Computed values

RPBE//rev-vdW-DF2 gives dissociation of adsorbed Ru(CH$_{3}$C(CH)CHC(CH$_{2}$)CH$_{3}$) into Ru* and CH$_{3}$C(CH)CHC(CH$_{2}$)CH$_{3}$* on Ru(0001) (remark: this method puts whole depositions too far uphill) a reaction energy with each species adsorbed separately of -0.19 eV. rev-vdW-DF2 gives splitting of surface-bound AlH(acac) into AlH* and acac* at Mo(110) (acac: acetylacetonate) (remark: this method puts whole depositions too far uphill) a reaction energy with each species adsorbed separately of 0.28 eV.